Calculated properties

r²SCAN predicts that silicon at the Σ11 (332)[1-10] symmetric tilt boundary of body-centered cubic Mo (X_Mo substitutional at the GB, distance to GB plane 1.9 Å, one X atom per 0.93 nm²) (remark: this method missed its lab check) has an impurity segregation energy with respect to the substitutional position in bulk Mo (negative = attractive) of -0.51 eV.